DFT results

| formula | symmetry | case | theory | remark | result |
|---|---|---|---|---|---|
| Mg6In2N | Fm-3m | - | r²SCAN | - | lattice parameter along the a axis 8.835 angstrom; ρ 3.751 g cm⁻³; mean NN distance 2.370 angstrom |
| monoclinic Ru2O3 | #15 | - | SevenNet-l3i5 (machine-learned potential) | - | frequency of the lowest Γ-point optical mode (negative values denote imaginary frequencies) 39.53 1/cm |
| monoclinic HfS3 | #11 | +4.5% uniaxial strain along [010], other dimensions held | HSE06+D3 | - | mean NN distance 2.326 angstrom; smallest first-neighbour distance of hafnium 2.600 angstrom; longest Hf bond length in the first coordination shell 2.703 angstrom |
| GaAl3N4 | Cm | -1% biaxial strain in the (001) plane | r²SCAN | - | lattice parameter along the a axis 11.32 angstrom; b-axis length 3.094 angstrom; c lattice constant 5.425 angstrom; ρ 4.083 g cm⁻³; mean NN distance 1.885 angstrom; smallest first-neighbour distance of gallium 1.926 angstrom |
| trigonal ZrP2O6F2 | #164 | +3% biaxial strain in the (0001) plane | HSE06+D3(BJ) | - | frequency of the lowest Γ-point optical mode (negative values denote imaginary frequencies) 73.38 1/cm |
| Hf4AlC2Te | P-6m2 | - | HSE | doubtful: it includes the strain energy of another functional's geometry | formation enthalpy -0.85 eV/atom |
| tetragonal Be2SSe | #115 | +0.8% uniaxial strain along [110] | r2SCAN0 | - | theoretical electronic band gap 4.40 eV |
| rhombohedral SnZrCl6 | #148 | +1.6% uniaxial strain along [0001] | SOGGA | - | cell volume per atom 27.1 Å³/atom |
| monoclinic Bi2Se2IBr | #6 | - | optPBE-vdW | - | cell volume per atom 35.7 Å³/atom |
| rhombohedral Ga7NSb6 | #160 | - | GGA-PBEsol | - | cell volume per atom 26.1 Å³/atom |
| monoclinic Cs4AuI2Cl | #10 | - | MACE-MPA-0+D3(BJ) (machine-learned potential) | - | formation enthalpy -1.49 eV/atom |
| orthorhombic LaAgPt2Al2 | #66 | - | HSE | - | formation enthalpy -0.92 eV/atom |
| antiperovskite Ba3SnO | - | - | r²SCAN | - | formation enthalpy -1.62 eV/atom |
| tetragonal Ta2RhAu | #123 | - | GGA-PBEsol | - | cell volume per atom 16.0 Å³/atom |
| orthorhombic CaCdF4 | #59 | 2 + 2 superlattice | PET-MAD-S 1.6 (machine-learned potential) | - | lattice thermal conductivity at room temperature, averaged over x, y and z 3.673 W m⁻¹ K⁻¹; average lattice thermal conductivity of the isotopically pure crystal at room temperature 3.682 W m⁻¹ K⁻¹ |
| tetragonal ZrPdGe2 | #129 | - | HSE | - | bulk modulus B 128 GPa |